Computed values

Mn3WO6 in R-3, (01-12) surface, on: cation by r2SCAN+U -> O adsorption energy at a metal or metalloid cation site 0.88 eV